HSE06 run on LaTeS (Cmce) finished: computed direct gap Eg^dir = 1.86 eV
r2SCAN+rVV10 run on ZnB4O7 (Cmcm) finished: computed direct gap Eg^dir = 6.57 eV
r2SCAN+rVV10 run on Rb6Ba3P4S16 (P-4) finished: computed direct gap Eg^dir = 2.91 eV
r2SCAN+U run on Ba2MnTeO6 (Fm-3m, No. 225) finished: computed direct gap Eg^dir = 1.55 eV
HSE06 run on Pb2MgWO6 (Fm-3m) finished: computed direct gap Eg^dir = 3.83 eV
r²SCAN run on Na2TiF6 (P-31m, No. 162) finished: computed direct gap Eg^dir = 5.50 eV
HSE06 run on Cs2Mg2(SO4)3 (P63, No. 173) finished: computed direct gap Eg^dir = 7.18 eV
HSE06 run on Y(TeO3)F (P21/m, No. 11) finished: computed direct gap Eg^dir = 4.49 eV
r²SCAN run on LiGa3O5 (Cm) finished: computed direct gap Eg^dir = 3.45 eV
HSE06 run on Th2ZnP2O2 (P-4m2, No. 115) finished: computed direct gap Eg^dir = 0.65 eV
HSE06+D3 run on Pb4Sc16O19F18 (C2, No. 5) finished: computed direct gap Eg^dir = 4.02 eV, mass density = 5.23 g/cm3, ΔE vs. competing phases = 58 meV atom⁻¹
HSE06 run on AlSbO4 (R32) finished: computed direct gap Eg^dir = 3.74 eV
r²SCAN run on Ca2TiS4 (Cmm2, No. 35) finished: computed direct gap Eg^dir = 1.72 eV
PBE0 run on CsCaZrF7 (Cmcm, No. 63) finished: computed direct gap Eg^dir = 9.23 eV, mass density = 3.84 g/cm3
r²SCAN run on CsLiY2O4 (P2/m) finished: computed direct gap Eg^dir = 3.29 eV
HSE06 run on La3CuGeSe7 (P63, No. 173) finished: computed direct gap Eg^dir = 2.25 eV; vs measured: band gap = 2.0 eV (hexagonal, approximate value)